## α-cristobalite SiO2(101) with 4.9 single silanols per nm², C atom (in a molecule with no bond to the surface; bonded to 3 C and Ru; one of 3 alike) of intact adsorbed (2,4-dimethylpentadienyl)(ethylcyclopentadienyl)ruthenium, coverage 0.61 per nm²
PBEsol ΔSCF on r2SCAN+rVV10 geometries results
remark: its lab check passed, but had no case like this
E<sub>B</sub>(C 1s) (adsorbate-free surface E<sub>vac</sub> = 0, calibrated to one experimental line): 290.52 eV

## (2×2)-O/Ru(0001) (0.25 ML, hcp hollow), C atom (bonded to 3 H and C) of intact adsorbed EtSH, at a coverage of 0.99/nm²
PBEsol ΔSCF on r2SCAN+rVV10 geometries results
remark: its lab check passed, but had no case like this
binding energy E<sub>b</sub> of the carbon 1s level with respect to the Fermi energy after calibration to one experimental line: 284.67 eV

## bare Mo(110), C atom (bonded to 3 H and Al; one of 2 alike) of intact adsorbed AlMe2Cl, coverage 0.89 per nm²
RPBE ΔSCF on r2SCAN+rVV10 geometries results
remark: its lab check passed, but had no case like this; at best metastable, as a reacted form is lower
binding energy E<sub>b</sub> of the carbon 1s level with respect to the Fermi energy after calibration to one experimental line: 283.52 eV